gas-phase reaction SnH3F → SnH2 + HF
functional: ωB97M-V//PBE0-D3(BJ)
remark: not checked against measurements
activation enthalpy at 298 K (one step): 214.0 kJ/mol
Gibbs energy of activation at 298 K and 1 bar (one step): 210 kJ/mol
Gibbs energy of activation at 500 K and 1 bar (one step): 208 kJ/mol
Gibbs energy of activation at 700 K and 1 bar (one step): 206 kJ/mol

amorphous InGaZnO4 generated with a cooling rate of 3 K/ps, In atom (bonded to 5 O at 2.04 to 2.31 Å), pristine, quenched model 7
functional: r2SCAN
remark: such values missed their lab check, which had only other elements; a learned potential made the glass
quadrupole coupling C_Q of ¹¹⁵In: 293 MHz
field-gradient asymmetry η: 0.51

polar o-ZrO2 with 3.12% of the cations replaced by Te, no applied stress, one SQS realization with cell contents Zr31TeO64
functional: LDA
mean static permittivity (at fixed strain): 25.3
static permittivity along the long axis a (at fixed strain): 22.5
static permittivity along b (at fixed strain): 27.6
static permittivity along the polar axis c (at fixed strain): 25.6

organosilicate glass (SiCOH) with 25% of its bridges as Si-CH2-Si (Si32C16O48H32 model), reaction Si-C + HCl → Si-Cl + H-C of one molecule with one Si-C bond, at a typical Si–C linkage of 1.86 Å, target Si bonded to 2 O and 2 C, leaving C to 2 H and 2 Si, with Si–C–X angles of 107°, 110° and 115°
functional: PBE0-D3(BJ) on r²SCAN+rVV10 geometries
remark: barely checked against measurements; the glass is a bond-switching model; probably about 0.2 eV too low, to judge by coupled cluster on molecules
transition-state energy (relative to the free gas and the empty glass): 1.86 eV
activation barrier (from the molecule's lowest state beside the bond): 1.80 eV

hydroxylated m-HfO2(-111) with terminal and bridging OH coverages of 2.3 and 2.3 nm⁻², C atom (bonded to 3 H and N; one of 8 alike) of intact adsorbed Hf(NMe2)4, adsorption density 0.76 nm⁻²
functional: HSE06 ΔSCF on r²SCAN+rVV10 geometries
remark: not checked against measurements; at best metastable, as a reacted form is lower
core-level C 1s binding-energy shift (relative to C bonded to 3 H and N in gaseous Hf(NMe2)4): -0.64 eV

gaseous SiF3(StBu), name: (tert-butanethiolato)trifluorosilane
functional: ωB97M-V//ωB97X-D3(BJ)
C 2p share of the extra electron's orbital in the fragmented anion: 72 %
H 1s share of the extra electron's orbital in the fragmented anion: 24 %
root-mean-square radius of the extra electron's orbital in the fragmented anion: 1.7 Å

isolated neutral F–Na atom pair, lowest state found, impact parameter b = 0, vs. Ecm
functional: scalar-relativistic CCSD(T)
remark: not checked against measurements
distance of closest approach (at 1 eV): 1.344 Å
distance of closest approach (at 3 eV): 1.292 Å
distance of closest approach (at 10 eV): 1.171 Å
distance of closest approach (at 30 eV): 0.980 Å
distance of closest approach (at 100 eV): 0.673 Å
distance of closest approach (at 300 eV): 0.4781 Å

Pt (111), bare, reaction Hf(NMe2)4 → C8H23HfN4* + H* (by C-H scission; Hf(NMe2)4 = tetrakis(dimethylamido)hafnium) at a full inhibitor layer of butanethiol (bound by BuSH → C4H9S* + ½ H2; 5.4 per nm²), less one molecule per cell,, 1.67 nm² periodic slab, gas held at 10 Pa
functional: transition-state theory on optB88-vdW//r²SCAN+rVV10
remark: not checked against measurements; an unconfirmed saddle; with estimated vibrations
Arrhenius activation energy of the reaction from the adsorbed state (250 °C): 1.81 eV
log10 of the rate constant of the reaction from the adsorbed state in s⁻¹ (250 °C): -8.2
log10 of the reaction probability per collision (250 °C): -17.1

reaction Co(iPr-amd)2* → Co(CH3CH(CH3)NC(CH3)NC(CH3)CH3)(iPr-amd)* + H* on Co/Si-terminated CoSi(100), iPr-amd: N,N'-diisopropylacetamidinate
functional: rev-vdW-DF2
remark: this method missed its lab check
energy of the transition state relative to the gas-phase reactant: -3.57 eV

TaF5/RuAl(110) adsorption system with a bare substrate, adsorbed as the whole molecule, 1.00 per square nanometre
functional: rev-vdW-DF2
remark: the same calculation in r2SCAN+rVV10 missed its lab check; counts from the monomer, though the vapour can be largely dimers
adsorption energy (negative if bound): -1.35 eV

Al/Sc-terminated Al3Sc(111) with adsorbed B2
functional: rev-vdW-DF2
remark: the surface itself rearranges; an adsorbed atom has sunk below the surface
net Bader charge on the adsorbate: -3.89 e
work function change on adsorption (one adsorbate per 1.16 nm²): 0.00 eV
highest harmonic wavenumber of the adsorbate: 844 cm-1

oxidative attack of the aqueous HO2⁻ ion on the Ge–Si bond of Ge(OSiH3)3-SiH3 (a model cluster for SiGe covered by its native oxide), multistep oxidation in 1 M etchant with 3 extra explicit solvent waters
functional: r²SCAN-D4/SMD//B3LYP-D4
remark: this method missed its lab check; the change with temperature is unreliable; another path, with a much lower barrier, may be taken instead; ωB97M-V's barriers for Ge and SiGe are far above those from measured etch rates
log10 of the Eyring rate per bond in s⁻¹ (80 °C, 1 mol/L of etchant): 8.3

Cu-terminated C2/m-CuAl(001) surface, atomically flat and clean, cut with its top layer 1.33 Å above the next (Al/Cu) layer, primitive surface cell, cell with β = 125°
functional: PBEsol + Boltzmann transport
remark: the same calculation in r2SCAN missed its lab check on pure metals
diffuseness 1 - p of electron scattering (share of drift momentum lost, 0 if specular): 0.471
added resistivity times thickness per surface of a thick film (averaged over current directions): 10.93 μΩ cm nm
added resistivity times thickness per surface of a thick film (current along [010]): 5.33 μΩ cm nm
added resistivity times thickness per surface of a thick film (current along [100]): 16.56 μΩ cm nm
diffuseness 1 - p of electron scattering (share of drift momentum lost, 0 if specular) (before relaxation): 0.464
added resistivity times thickness per surface of a thick film (if it were fully diffuse): 23.19 μΩ cm nm

aluminum nitride, point defect As_N, uncharged defects at 1E20/cm3, 300 K, relaxation-time approx.
functional: r²SCAN + T-matrix and Boltzmann transport
remark: this method missed its lab check
phonon frequency (below which 50% of the heat is carried): 3.7 THz
phonon mean free path (below which 50% of the heat is carried): 130 nm

amorphous In-Ga-Zn oxide (In:Ga:Zn = 3:2:1), In atom (bonded to 6 O at 2.06 to 2.28 Å), defect-free, quenched sample 1
functional: r²SCAN with semicore states
remark: such values missed their lab check, which had only other elements; a learned potential made the glass
quadrupole coupling C_Q of ¹¹⁵In: 213 MHz

Ru (0001), bare, reaction benzaldehyde → C7H5O* + H* (by C-H scission), 1.01 nm² of surface per supercell
functional: r²SCAN+rVV10
Bader charge of the reacting Ru atom at the transition state: 0.09 e
Bader charge of the reacting C atom at the transition state: 0.60 e
Bader charge of the reacting H atom at the transition state: -0.07 e

β-silicon nitride in P63/m, hexagonal, point defect C_Si
functional: r²SCAN with HSE06 band edges
remark: a charge may not be stable; the host's gap may be too narrow
transition level above valence band (0/-1): 4.23 eV
transition level below conduction band (0/-1): 1.54 eV
transition level above valence band (-1/-2): 4.37 eV
transition level below conduction band (-1/-2): 1.40 eV

surface step MoI2* + H* → MoI* + HI* on the (110) face of molybdenum
functional: optB88-vdW//rev-vdW-DF2
remark: this method puts whole depositions too far uphill; a bond is so stretched that an adsorbate may be little more than its pieces
reaction energy (each species adsorbed separately): 2.36 eV

the aqueous cleavage of the Si-N bond of Si(NHSiH3)2(NH2)-NH2 (a cluster model of silicon nitride) by OH⁻, 3 further explicit waters, etchant at 1 mol/L, associative path
functional: PBE0-D3(BJ)/SMD//B3LYP-D4
remark: this method missed its lab check; the change with temperature is unreliable; ωB97M-V's Si-N barriers are far below those from measured etch rates
log10 of the Eyring rate per bond in s⁻¹ (80 °C, 1 mol/L of etchant): 2.0

gas-phase dissociation BCl2(NEt2) → BCl(NEt2) + Cl
functional: B2GP-PLYP-D3(BJ)//ωB97X-D3(BJ)
remark: not checked against measurements
bond dissociation energy at 0 K: 5.11 eV

rhodium in Fm-3m, cubic, substrate-free layer, 1.76 nm thick, parallel to the (111) plane, 8 atomic planes, ordered array of 8 H adatoms per nm² on the upper surface
functional: r2SCAN
remark: not checked against measurements; magnetic here, unlike the bulk, perhaps spuriously; for the clean film: the relaxation wasn't fully converged
adsorption energy per H atom (against ½ H2, negative if bound, without zero-point energy): -0.57 eV

Al3Ni5 in Cmmm, orthorhombic, point defect Al_Ni, Ni(2a) site, setting with a < b
functional: r²SCAN + dilute-defect thermodynamics
remark: not checked against measurements
effective formation energy at low temperature (stoichiometric crystal): 0.45 eV

the reaction CHCHO* → CHCO* + H* on W(110)
functional: RPBE//rev-vdW-DF2
remark: not checked against measurements
reaction energy (each species adsorbed separately): -0.69 eV

silicon in Fd-3m, cubic, [100] tensile test at a constant confining pressure of 8 GPa, other stresses relaxed, stress and strain measured from the hydrostatically compressed state
functional: r2SCAN
distance between the Si-Si neighbours that the load stretches most (at 12.5% tensile strain): 2.353 Å
distance between the Si-Si neighbours that the load stretches most (at 15% tensile strain): 2.366 Å
distance between the Si-Si neighbours that the load stretches most (at 17.5% tensile strain): 2.381 Å
distance between the Si-Si neighbours that the load stretches most (at 20% tensile strain): 2.396 Å

In-Ga-Zn oxide (amorphous, 5:1:3 metal atomic ratio), O atom (neighbours Zn at 1.89 Å (which has 3 O), In at 2.18 Å (5 O), In at 2.27 Å (5 O), In at 2.27 Å (5 O); 2.61 Å from the defect) at an O vacancy (charge +2; the missing O was bonded to 2 In and 2 Zn; nearest metals Zn at 2.3 Å, In at 2.6 Å, Zn at 2.8 Å, In at 2.8 Å and Ga at 3.1 Å)
functional: r²SCAN ΔSCF
remark: not checked against measurements; a learned potential made the glass; includes a lasting rearrangement of the glass; without the cell's charged background, about 0.2 eV higher per unit of positive charge
core-level O 1s binding-energy shift (relative to its element's mean in the defect-free film): 1.04 eV

clean Cu(111) vs. amorphous SiO2 with 4.1 OH/nm², initial uptake of bis(cyclopentadienyl)dihydridomolybdenum with no inhibitor, gas-phase precursor at a pressure of 10 Pa
functional: transition-state theory on rev-vdW-DF2//r²SCAN+rVV10 (no better than guessing on published processes)
remark: this method missed its lab check on sticking probabilities; first steps on ideal surfaces, not a film's selectivity; one patch of a glass that a learned potential made; the slab has a lower form; this approach missed its lab check on selectivity; uptake on Cu(111) may be too high; uptake on SiO2 may be too high
log10 of the uptake rate on Cu(111) over that on SiO2 (350 °C): 6.2

otherwise H-covered Si(001) with a (2×1) reconstruction, reaction BCl3(g) → BCl2* + Cl* (dissociative adsorption) at the two atoms of one dimer (bare Ge and bare Ge), slab model with a 2.36 nm² lateral cell
functional: r²SCAN+rVV10
length of the new B-Ge bond in the product: 2.05 Å
length of the new Cl-Ge bond in the product: 2.20 Å

reaction AsOF(g) → AsF(g) + O(g)
functional: B2GP-PLYP-D3(BJ)//ωB97X-D3(BJ)
remark: not checked against measurements
bond dissociation energy at 0 K: 5.51 eV

the product complex of the gas-phase ligand exchange MoI4 + Al(CH3)3 → Mo(CH3)I3 + Al(CH3)2I, triplet
functional: r²SCAN-D4//ωB97X-D3(BJ)
remark: not checked against measurements
enthalpy at 298 K relative to the separated reactants: -81.4 kJ/mol

Si2H6 on an unpassivated rutile SnO2(110) surface, adsorbed as the whole molecule, 0.78 per square nanometre
functional: r²SCAN+rVV10
remark: not checked against measurements; depends on the slab's thickness; at best metastable, as a reacted form is lower in r2SCAN+rVV10
adsorption energy (negative if bound): -0.97 eV

vanadium disilicide in P6222, hexagonal, randomly distributed V vacancies, c = 5.8/100 per lattice site, or 17% relative to V sites only, static ions, directional average
functional: PBEsol + Kubo-Greenwood
remark: not checked against measurements; the host has few or slow carriers, so it may be off severalfold
residual resistivity: 220 μΩ cm
residual resistivity per defect concentration: 38 μΩ cm per % of sites

copper dialuminide in I4/mcm, tetragonal, substrate-free layer, 0.37 nm thick, parallel to the (101) plane, 6-atomic-layer slab, Al-terminated on both sides, unrelaxed spacing of 0.34 Å to the subsurface Cu layer
functional: r2SCAN
density of states at the Fermi level: 0.490 states/(eV atom)